Simulation summary

We ran harmonic transition-state theory on rev-vdW-DF2 on the reaction W((CH3)3CN)(N(CH3)2)* → W((CH3)3CN)* + N(CH3)2* on W(110) (remark: this method missed its lab check on barriers; a bond is so stretched that an adsorbate may be little more than its pieces; a ligand is bound by another atom than usual) and found that its log₁₀(k_−1/s⁻¹), reverse step, per site with θ = 1 for each reacting adsorbate, T = 300 °C is 4.2.
When vacancy-mediated Zn diffusion on the In sublattice in bixbyite indium oxide (path: the lowest for long-range travel, charge -4) is calculated with DFT-r2SCAN (remark: the pair may not be bound; a rival form or path lies close; not checked against measurements), the migration energy Em at ΔV/V0 = -1.5% (hydrostatic) is 2.049 eV, the migration energy Em at ΔV/V0 = +1.5% (hydrostatic) is 1.952 eV, the Em at -2% biaxial (001) in-plane strain, most favourable orientation is 1.796 eV, the Em at +2% biaxial (001) in-plane strain, most favourable orientation is 1.760 eV, the activation energy for migration in the most favorable orientation, uniaxially stressed along [110] to -1% strain is 1.954 eV and the activation energy for migration in the most favorable orientation, uniaxially stressed along [110] to +1% strain is 1.961 eV.
We ran r2SCAN + harmonic transition-state theory on a •Si≡C_3 centre near the polar-face 4H-SiC/SiO2 interface (0.8 Å into the 4H-SiC from interface 1, the Si face, (0001), of 4H-SiC against SiO2, total charge 0, reaction: Si-Cl + H2O → Si-OH + HCl) (remark: one path at one site in one model; an end point may not be fully relaxed; only H's modes are counted, with one too many at the saddle; no tunnelling; not checked against measurements) and found that its forward kinetic isotope effect, kH/kD, at 125 °C is 1.0 and its forward kinetic isotope effect, kH/kD, at 400 °C is 1.0.
We ran dielectric-dependent range-separated hybrid r2SCAN on an S atom at an interstitial site inside a suspended 1T-PtS2 monolayer (remark: the same atoms are lower as another defect; such values missed their lab check) and found that its (0/-1) CTL above the VBM is 2.32 eV, its (0/-1) CTL below the CBM is 0.84 eV and its position of the 0/-1 defect transition level relative to E_vac is -4.94 eV.
When an ordered monolayer of the thiol C11H22S (R-SH → RS* + ½ H2, R = undec-10-enyl) on (0001) face of bare ruthenium (molecular coverage 3.97 nm⁻², 1 per periodic cell) is calculated with rev-vdW-DF2, the number of tail bonds in the gauche conformation is 0 per cell, the average number of bonds anchoring the adsorbate to the surface is 3 per molecule and the mean molecule–substrate sulfur–ruthenium bond distance is 2.32 Å.
We ran DFT-r2SCAN on a Zn atom (bonded to 4 O; 3.39 Å from the defect) at an O vacancy (charge 0; the missing O was bonded to 2 Ga and 1 Zn; nearest metals Ga at 1.3 Å, Zn at 1.9 Å, Ga at 2.5 Å, Ga at 3.1 Å and Zn at 3.4 Å) in amorphous InGaZnO4 (remark: such values missed their lab check; a learned potential made the glass) and found that its C_Q (e²qQ/h) of ⁶⁷Zn is -17.3 MHz and its EFG tensor asymmetry is 0.81.
When the reaction O-H* + Ru(tmm)(CO)3 → O-Ru(CO)3(tmm·H)* (Ru(tmm)(CO)3 = tricarbonyl(trimethylenemethane)ruthenium) at a full inhibitor layer of tris(dimethylamino)(methyl)silane (bound by SiMe(NMe2)3 + H* → SiC5H15N2* + C2H7N; 1.4 per nm²), less one molecule per cell, on amorphous SiO2 with 4.1×10¹⁴ OH/cm² (A = 1.45 nm² per cell) is calculated with r2SCAN+rVV10 (remark: one patch of a glass that a learned potential made; the slab has a lower form), the H–C distance between the reacting atoms in the transition state is 1.26 Å, the Ru–O distance between the reacting atoms in the transition state is 3.03 Å, the O–H distance between the reacting atoms in the transition state is 1.51 Å and the Ru–C distance between the reacting atoms in the transition state is 2.44 Å.
When MoCl5 on Mo(110) with 3.6 preadsorbed CH3 per nm² (in-plane cell area 1.12 nm²) is calculated with r2SCAN+rVV10//rev-vdW-DF2 (remark: the same calculation in rev-vdW-DF2 missed its lab check on clean surfaces; a bond is so stretched that an adsorbate may be little more than its pieces; an adsorbed state may be short-lived; it may split as it lands), the adsorbate binding energy (negative = attractive) is -6.69 eV and the change in adsorption energy relative to the clean surface (positive = weaker binding) is 0.26 eV.
When gaseous SiH3O (name: siloxy radical) is calculated with r2SCAN-D4//ωB97X-D3(BJ) (remark: this method's mean absolute error is over its lab check's limit), the adiabatic electron affinity is 3.08 eV.
We ran DFT-r2SCAN on a free-standing wire, 1.09 nm across and running along [110], of tantalum (Im-3m, cubic) (periodic cell of 24 atoms, current parallel to the wire, at 300 K) (remark: not checked against measurements; magnetic here, unlike the bulk, perhaps spuriously; functionals differ widely on its moments) and found that its ballistic conductance Gb with EF shifted by -0.2 eV is 6.57 G₀, its ballistic conductance Gb with EF shifted by -0.1 eV is 6.77 G₀, its ballistic conductance Gb with EF shifted by +0.1 eV is 7.46 G₀ and its ballistic conductance Gb with EF shifted by +0.2 eV is 6.71 G₀.
When a freestanding 1.75-nm-thick (0001)-oriented thin film of molybdenum phosphide (P-6m2, hexagonal) (atomic layers: 11, termination: P on both faces) is calculated with RPBE on rescaled r2SCAN geometries (remark: not checked against measurements), the excess energy with respect to bulk at 0 K with black P as the reference for surplus atoms is 0.111 eV/atom and the excess energy normalized to nominal surface area (T = 0 K, μ of extra atoms taken from black P) is 1.07 J/m².
When a Ga atom (bonded to 4 O; 2.31 Å from the defect) at an O vacancy holding one H (charge +1; as H on metal; the missing O was bonded to 2 Ga and 1 Zn; nearest metals Ga at 1.8 Å, Zn at 2.1 Å, Ga at 2.3 Å, Zn at 2.9 Å and In at 3.2 Å) in amorphous In-Ga-Zn oxide (In:Ga:Zn = 2:1:2) is calculated with DFT-r2SCAN (remark: such values missed their lab check; a learned potential made the glass), the NQCC C_Q for Ga-71 is 26.4 MHz and the EFG tensor asymmetry is 0.27.